First-principles data

* orthorhombic Fe$_{5}$Sc$_{2}$C$_{4}$ (Fmmm): r2SCAN meta-GGA reflectance (450 nm) 49 %, reflectance (550 nm) 50 %, reflectance (633 nm) 52 %, reflectance (650 nm) 52 %
* rhombohedral In$_{3}$Sr$_{3}$Ba (R$\bar{3}$m): r2SCAN meta-GGA interband ε2 (0.5 eV) 79, interband ε2 (0.75 eV) 36, interband ε2 (1 eV) 19, interband ε2 (1.25 eV) 12, interband ε2 (1.5 eV) 11, interband ε2 (2 eV) 7.9
* orthorhombic IrZr$_{6}$C$_{4}$ (Cmcm): r2SCAN meta-GGA unscreened plasma energy of free electrons 2.36 eV, least unscreened plasma energy over polarisations 1.75 eV, lowest plasmon 19.05 eV, sunlight absorbed by an opaque piece 47 %, daylight through a 10 nm film 33 %, width of hyperbolic range 0.00 eV
* monoclinic GaMg$_{2}$Ba$_{2}$ (C2/c): r2SCAN meta-GGA elastic constant (C46) -0.4 GPa
* Ca3Au2Zn4 (C2/m): r2SCAN meta-GGA interband ε2 (3 eV) 5.0, interband ε2 (5 eV) 5.9
* orthorhombic InZn$_{5}$La$_{2}$ (Cmcm): r2SCAN meta-GGA formation energy -0.44 eV per atom
* orthorhombic Au$_{2}$IrLa$_{5}$N (Cmc2$_{1}$): r2SCAN meta-GGA states at the Fermi level per eV per atom of its element (La 5d) 0.82, states at the Fermi level per eV per atom of its element (La 4f) 0.086, states at the Fermi level per eV per atom of its element (Ir 5d) 0.15, states at the Fermi level per eV per atom of its element (Au 5d) 0.046, states at the Fermi level per eV per atom of its element (N 2p) 0.094
* NaBaYWO6 (F-43m): r2SCAN meta-GGA electrons per atom (filled shells, Ba 5p) 5.9, band centre from the valence band top (filled shells, Ba 5p) -10.76 eV, electrons per atom (filled shells, Y 4d) 1.3, band centre from the valence band top (filled shells, Y 4d) -2.67 eV, electrons per atom (filled shells, W 5d) 3.0, band centre from the valence band top (filled shells, W 5d) -4.06 eV
* triclinic C$_{5}$H$_{11}$IN$_{2}$OS (P$\bar{1}$): r2SCAN+rVV10 shifted to the HSE06 gap onset of direct absorption at 1 per μm 4.65 eV, calculated onset above band gap 0.09 eV, onset of direct absorption at 10 per μm 4.84 eV, direct absorption at 589 nm 0.00 per μm, efficiency of an ideal solar cell 0.5 μm thick by direct absorption 0.0 %
* trigonal Ta$_{3}$PoI$_{7}$ (P3m1): r2SCAN+rVV10 energy above hull 3 meV/atom, cohesive energy 3.92 eV/atom, density 7.59 g/cm³, formation energy with spin-orbit coupling -0.469 eV/atom
* monoclinic PtY$_{6}$Te$_{5}$ (C2/m): r2SCAN+rVV10 volume 29.0 Å³ per atom
* Ca3AgGa3Ge2 (P-62m): r2SCAN meta-GGA states at the Fermi level per eV per atom of its element (Ca 3d) 0.14, states at the Fermi level per eV per atom of its element (Ag 4d) 0.043, states at the Fermi level per eV per atom of its element (Ga 4s) 0.065, states at the Fermi level per eV per atom of its element (Ga 4p) 0.17, states at the Fermi level per eV per atom of its element (Ge 4s) 0.025, states at the Fermi level per eV per atom of its element (Ge 4p) 0.18